First-principles data

Crystal; Space group; Case; Functional; Surface energy σ [J m-2]
Rb2CuVS4; Fddd; (010) slab, 16.6 Å film; MACE-MPA-0 (machine-learned potential); 0.24
In4P3As; R3m; (11-20) slab, 8.4 Å film; PBEsol; 0.63